* AlCNSi (R3m): r²SCAN formation enthalpy -0.9 eV atom⁻¹
* MgTe (P-6m2): r²SCAN formation enthalpy -0.7 eV atom⁻¹; vs observed: MgTe (phase not stated): formation enthalpy = -209.3 kJ/mol (298.15 K)
* Ba2Pt5Hg (P2/m): r²SCAN formation enthalpy -0.6 eV atom⁻¹
* GeNbSi3W (P4mm): r²SCAN formation enthalpy -0.3 eV atom⁻¹
* O8Sc7Y (Fm-3m): r²SCAN formation enthalpy -3.1 eV atom⁻¹
* AgBa2O4Sc (P4/mmm): r²SCAN formation enthalpy -2.7 eV atom⁻¹
* BBeTa (C2/m): r²SCAN formation enthalpy -0.7 eV atom⁻¹
* Hg2RaTe3 (Cmcm): r2SCAN+D4 formation enthalpy -0.7 eV atom⁻¹
* SrLa2Nb2WO12 (C2/c): r²SCAN formation enthalpy -3.2 eV atom⁻¹
* Cu3Nb (P4/nmm): r²SCAN formation enthalpy 0.0 eV atom⁻¹
* AlBPN (R3m): r2SCAN+rVV10 formation enthalpy -0.9 eV atom⁻¹
* Ba4Ga10Sn13 (I-43m): r²SCAN formation enthalpy -0.4 eV atom⁻¹